Computed values

Formula	Space group	System	Method	Remark	Surface energy [J/m2]	experiment
Cs$_2$IrFCl$_5$	I4mm	(100) slab, 14.2 Å thick	r2SCAN+D3(BJ)	-	0.18	-
cesium hexachlorocerate(IV)	P$\bar{3}$m1	(0001) slab, 18.0 Å thick	PBEsol+U	doubtful: it includes the strain energy of another functional's geometry	0.05	-
Mg$_3$Zr$_2$	R$\bar{3}$m	(10$\bar{1}$1) slab, 11.0 Å thick	HSE12s	doubtful: it includes the strain energy of another functional's geometry	1.29	-
TaPt$_3$Ni	C2/c	(001) slab, 8.9 Å thick	HSE06	doubtful: it includes the strain energy of another functional's geometry	2.17	-
cadmium oxide	P6$_3$/m	(10$\bar{1}$0) slab, 12.3 Å thick	r2SCAN	-	0.59	CdO (Fm-3m): mean surface energy 0.5 J/m² (rough surface enthalpy from heat of dissolution of powder, heat of solution calorimetry)
PtPd2Au	C2/m	(11-20) surface, 6.9 Å film	PBEsol	-	1.88	-
AuAsTe	C2/m	(100) slab, 5.9 Å thick	HSE06	doubtful: it includes the strain energy of another functional's geometry	0.22	-
YHfN$_2$	R$\bar{3}$m	(11$\bar{2}$0) slab, 8.2 Å thick	optB88-vdW	doubtful: it includes the strain energy of another functional's geometry	2.74	-
Y$_2$IrNi	P2$_1$/m	(100) slab, 10.4 Å thick	HSE06	doubtful: it includes the strain energy of another functional's geometry	0.96	-
Fe8Sn	I4/mmm	(001) surface, 7.1 Å film	PET-OMat-S (machine-learned potential)	-	2.03	-
Nb3Mo2Ru	Cmmm	(010) surface, 13.5 Å film	HSE06	doubtful: it includes the strain energy of another functional's geometry	2.83	-
zinc diarsenide	P4$_3$2$_1$2	(001) slab, 9.7 Å thick	PBEsol+U	doubtful: it includes the strain energy of another functional's geometry	0.42	-
YLuO3	R-3	(0001) surface, 9.9 Å film	r2SCAN	-	1.60	-
MoRh4Pt4	I4/mmm	(100) surface, 8.2 Å film	SevenNet-0 (machine-learned potential)	-	1.70	-
W$_2$Si	Fddd	(010) slab, 8.4 Å thick	MACE-MPA-0 (machine-learned potential)	-	2.43	-
CsAu2F7	C2/c	(001) surface, 6.3 Å film	PBEsol	-	0.07	-
Cu$_3$Al$_5$	C2/m	(100) slab, 4.6 Å thick	PET-OMat-S (machine-learned potential)	-	1.03	-
Ba2TmCu3O6	P4/mmm	(101) surface, 3.6 Å film	SevenNet-l3i5 (machine-learned potential)	-	0.74	-
Sc$_4$ZrNi$_5$	P4/mmm	(101) slab, 12.2 Å thick	WC	doubtful: it includes the strain energy of another functional's geometry	2.16	-
Hf$_2$ZnN	R$\bar{3}$m	(11$\bar{2}$0) slab, 9.6 Å thick	r2SCAN+SOC	doubtful: it includes the strain energy of another functional's geometry	2.12	-
Tl$_2$Cu$_2$HfSe$_4$	C2/m	(010) slab, 3.8 Å thick	r2SCAN+rVV10+SOC	doubtful: it includes the strain energy of another functional's geometry	0.43	-
Lu2Cu2In	P4/mbm	(101) surface, 9.8 Å film	MACE-MPA-0 (machine-learned potential)	-	1.13	-
SrCuInSe$_3$	P2$_1$/m	(001) slab, 17.0 Å thick	r2SCAN	-	0.39	-
Au$_3$Ag$_3$In$_2$	P3m1	(11$\bar{2}$0) slab, 7.4 Å thick	r2SCAN	doubtful: it includes the strain energy of another functional's geometry	0.60	-